Computed values

ZrC [Fm-3m], bismuth-for-carbon substitution (Bi<sub>C</sub>) by optB86b-vdW on r2SCAN geometries (remark: not checked against measurements) => Bi impurity formation energy, referenced to bulk Bi and diamond 6.68 eV
pristine Cu(100), ordered monolayer of the thiol C11H25NS (R-SH → RS* + ½ H2, R = 11-aminoundecyl), 3.94 molecules per nm², 1 per cell by r2SCAN+rVV10 on rev-vdW-DF2 geometries (remark: not checked against measurements; without the metal adatoms that real thiolates bind) => reaction energy per molecule relative to the uncoated surface and gas-phase molecules (negative = favorable) -2.72 eV
an α-In2Se3-type monolayer of Al2SSe2 (S-Al-Se-Al-Se from the bottom), the polar form is the one with its fourfold metal below, in a form that is polar, but stacked as AbBaC, on its own relaxed lattice by DFT-r2SCAN (remark: not checked against measurements) => relative energy (polar phase set to zero) -4.92 meV per 5-atom cell
4H-SiC, vanadium-for-silicon substitution, 4H polytype, charge -1, spin 1, on the quasi-cubic site of Si, about C3v symmetry, nucleus: Si with 4 C at 1.85 to 1.91 Å, 3.14 Å from the atom with the most spin, mean of 3 alike by PBEsol on HSE06 geometries (remark: the isotropic part lacks core polarization) => Fermi-contact hyperfine coupling a for silicon-29 -19.3 MHz, axial component b of the ²⁹Si hyperfine tensor (A∥ = a + 2b) -0.83 MHz
diffusion of the interstitial N along the coincidence interface of Al3Sc(111) with N-terminated wurtzite AlN(000-1), matched at 4:13 surface cells, rotated by 13.9°, AlN strained by 3.2% and 3.2% by DFT-PBEsol (remark: the same calculation in r2SCAN missed its lab check; an idealized interface) => defect formation energy at the boundary minus that of the same defect in bulk Al<sub>3</sub>Sc -1.35 eV
gas-phase abstraction Co(Me-amd)2 + CH3 → Co(CH3NC(CH3)NCH2)(Me-amd) + CH4, Me-amd: N,N'-dimethylacetamidinate by transition-state theory with Eckart tunneling on r2SCAN-D4//ωB97X-D3(BJ) (remark: not checked against measurements) => log10 rate constant (cm3 molecule-1 s-1, 100 °C, high-P limit) -15.0, log10 rate constant (cm3 molecule-1 s-1, 200 °C, high-P limit) -14.8, log10 rate constant (cm3 molecule-1 s-1, 300 °C, high-P limit) -14.6, log10 rate constant (cm3 molecule-1 s-1, 400 °C, high-P limit) -14.4
bare Co(0001), ordered monolayer of the thiol C11H25NS (R-SH → RS* + ½ H2, R = 11-aminoundecyl), 5.44 molecules per nm², 2 per cell by BEEF-vdW on rev-vdW-DF2 geometries (remark: not checked against measurements) => reaction energy per molecule relative to the uncoated surface and gas-phase molecules (negative = favorable) -1.92 eV, φ (uncoated substrate) 5.14 eV
β-Si3N4(10-10) with 4.5 NH2 and 4.5 NH per nm², etch step (*N)2Si(OH)2 + H2O(g) + H2O(g) → (*N)Si(OH)3 + *NH + H2O(g) (H2O breaking the Si-N back bond, with a second H2O as the proton's relay; once the site has reacted with 1 H2O), 1.32 nm² cell by RPBE//r2SCAN+rVV10 (remark: r2SCAN+rVV10 missed its lab check on barriers) => energy barrier from the adsorbed reactants to the transition state 2.75 eV, barrier height relative to the separated reactants 2.15 eV, backward barrier from the surface-bound products 1.91 eV
C [Fd-3m], substitutional magnesium dopant neighboring a hydrogen interstitial defect (Mg<sub>C</sub>–H<sub>i</sub>), charge 0, spin 1/2, about Cs symmetry, nucleus: C with 4 C at 1.50 to 1.55 Å, 2.33 Å from the atom with the most spin, mean of 2 alike by r2SCAN on HSE06 geometries (remark: in a test radical the isotropic part was over 25% off the all-electron value) => isotropic ¹³C hyperfine coupling constant 14.6 MHz, b(¹³C) (where A∥ = a + 2b) 2.82 MHz
α-quartz SiO2 [P3221], As on Si's site next to C on O's site, net spin 0 μB at charge -1 and 1 μB at charge -2, in a metastable form at charge -1 by DD-r2SCAN (remark: it has rearranged away from the named sites; one charge is never the lowest (negative U); the pair isn't bound at some charges; such values missed their lab check) => optical ionization energy (vertical) for electron detrapping from charge -2 4.22 eV, E<sub>em</sub>^vert (h⁺ capture, initial q = -2) 6.36 eV
amorphous GaZnO_x (Ga/Zn = 5/1), O atom (bonded to 2 Ga and 1 Zn; 3.24 Å from the defect) at an O vacancy (charge 0; the missing O was bonded to 2 Ga and 1 Zn; nearest metals Ga at 1.3 Å, Zn at 1.8 Å, Ga at 2.4 Å, Ga at 2.9 Å and Zn at 3.5 Å) by DFT-r2SCAN (remark: not checked against measurements; a learned potential made the glass; with the core hole its sign may differ) => O 1s XPS binding energy shift (initial-state approximation) referenced to the mean of all O sites in the defect-free film -0.36 eV, ΔE<sub>B</sub>(O 1s, initial state) with respect to the same site in the defect-free cell 0.05 eV
MoC [P-6m2], WC-type structure by DFT-r2SCAN => Bader charge of Mo on the site beside 6 C 1.32 e, Bader charge of C on the site beside 6 Mo -1.32 e